| Formula | Symmetry | Method | Result | experiment |
|---|---|---|---|---|
| C10H20Cl3NbO2 | P-1 | r²SCAN+rVV10 | occupation n_4d per Nb atom 3.2; centre of gravity of the occupied Nb 4d states with respect to the top of the valence band -2.52 eV; occupation n_1s per H atom 0.7; centre of gravity of the occupied H 1s states with respect to the top of the valence band -5.21 eV; occupation n_2p per C atom 3.0; centre of gravity of the occupied C 2p states with respect to the top of the valence band -5.02 eV | - |
| O₆PdRhSr₂ | C2/m | r2SCAN | ⟨μ_spin(Rh)⟩ including induced moments 1 Bohr magnetons | - |
| Sc6P3TeS2 | C2/m | r2SCAN | bulk modulus B 93 GPa | - |
| FePd | Pmma | r2SCAN | μ_Fe 3.31 Bohr magnetons; μ_Pd 0.37 Bohr magnetons | FePd (CuAu type, P4/mmm): ordered moment = 0.3 μB (for Pd, ordered state); FePd (P4/mmm): ordered moment = 2.9 μB (for Fe, neutron diffraction) |
| MoO₈P₂Sn | C2/m | r²SCAN+U shifted to the HSE06 gap | theoretical absorption threshold measured from the band-gap energy 0.36 eV; direct absorption onset at α = 10 μm⁻¹ 3.89 eV; direct optical absorption coefficient α at λ = 589 nm 0.23 per μm; limiting efficiency of a 0.5-micrometre-thick solar cell based on the direct absorption spectrum 9.0 % | - |
| CoSnF4 | C2 | r²SCAN+U | occupation n_2p per F atom 5.7; centre of gravity of the occupied F 2p states with respect to the top of the valence band -4.31 eV | - |
| AlCa₂InSe₅ | Cmc2₁ | r²SCAN+rVV10 | 11 component of the elastic stiffness tensor in Voigt notation 113 GPa; 12 component of the elastic stiffness tensor in Voigt notation 29.3 GPa; 13 component of the elastic stiffness tensor in Voigt notation 25.0 GPa; 22 component of the elastic stiffness tensor in Voigt notation 57.0 GPa; 23 component of the elastic stiffness tensor in Voigt notation 42.8 GPa; 33 component of the elastic stiffness tensor in Voigt notation 58.2 GPa | - |
| RbIrCdH6 | P312 | r²SCAN shifted to the HSE06 gap | direct absorption onset at α = 1 μm⁻¹ 4.29 eV; theoretical absorption threshold measured from the band-gap energy 0.43 eV; direct absorption onset at α = 10 μm⁻¹ 4.90 eV; direct optical absorption coefficient α at λ = 589 nm 0.00 per μm; limiting efficiency of a 0.5-micrometre-thick solar cell based on the direct absorption spectrum 0.0 % | - |